Calculated properties

formula & symmetry & system & theory & remark & ΔE_sub [eV] \\
\hline
Sr2TaN3 & #15 & N-site As (site 1 of 4), 1 in 12 & DFT (r2SCAN) & - & 1.61 \\
Na2PdH4 & #139 & Pd-site Fe, 1 in 4 & PET-OMat-S (machine-learned potential) & - & 2.23 \\
ZrNbZn6 & #123 & Zn-site Mg (next to 4 Nb and 8 Zn), 1 in 24 & vdW-DF-cx & doubtful: it includes the strain energy of another functional's geometry & 0.51 \\
Heusler TiCu2Al & - & Cu-site Sb, 1 in 16 & DFT (PBEsol) & doubtful & 2.00 \\
In2Ga4PAs5 & #156 & In-site Pb (next to 1 As and 3 P), 1 in 8 & DFT (r2SCAN) & - & 1.60 \\
MgHfN2 & I41/amd & Au substituting for Mg, 1 in 8 & vdW-DF2 & doubtful: it includes the strain energy of another functional's geometry & 5.67 \\
ordered In0.2Ga0.8As0.4Sb0.6 & #160 & Sb-site Se (site 3 of 3), 1 in 9 & DFT-LDA & doubtful: it includes the strain energy of another functional's geometry & -0.01 \\
ordered Sn0.3125Ge0.3125Si0.375 & #156 & Ge-site In (site 5 of 5), 1 in 15 & hybrid DFT (HSE06) & - & 0.34 \\
Cu2ZnSiSe4 & Pmn21 & In substituting for Si, 1 in 4 & DFT (PBEsol) & - & 0.11 \\
stibnite Sb2S3 & - & Sb-site W (5-fold site), 1 in 16 & mBEEF & doubtful: it includes the strain energy of another functional's geometry & 1.41 \\
BaMgAgGe2 & #119 & Ge-site Zn, 1 in 18 & hybrid DFT (HSE06) & - & 0.60 \\
MnNiN2 & #122 & Ni-site Al, 1 in 8 & DFT (PBEsol) & - & -2.06 \\
CaF2-type PtAl2 & - & Al-site Mn, 1 in 16 & DFT (PBEsol) & - & 1.62 \\
AgCu4Zn8 & C2/m & In substituting for Zn (12-fold site), 1 in 16 & DFT (r2SCAN) & doubtful & 0.46 \\
BaB2PbO6 & #148 & O-site P, 1 in 24 & DFT (PBEsol) & - & 5.35 \\
In3SbTe2 & #12 & Te-site Cl, 1 in 10 & PET-OMat-S (machine-learned potential) & - & -1.19 \\
Ni2AuSn4 & #166 & Au-site In, 1 in 4 & PET-MAD-S 1.6 (machine-learned potential) & - & 0.37 \\
Hf6CN & #163 & Hf-site Ti, 1 in 24 & DFT (PBEsol) & - & 0.13 \\
ScZrGa4 & #216 & Zr-site W, 1 in 4 & hybrid DFT (HSE06) & - & 2.77 \\
PbZnSe2 & #186 & Pb-site Ag, 1 in 8 & SevenNet-l3i5 (machine-learned potential) & doubtful: it includes the strain energy of another functional's geometry & 0.98 \\
Ta4FeP & P4/mcc & Zn substituting for Fe, 1 in 4 & DFT (r2SCAN) & - & 0.07 \\
La2Pt4CuSi3 & #21 & Si-site Ge (5-fold site), 1 in 9 & N12 & doubtful: it includes the strain energy of another functional's geometry & 0.48 \\
K2PbZrTe4 & #10 & Zr-site Ti, 1 in 4 & DFT (r2SCAN) & - & 1.22 \\
Hf8CN5 & P1 & P substituting for N (site 4 of 5), 1 in 10 & DFT (PBEsol) & - & 2.77 \\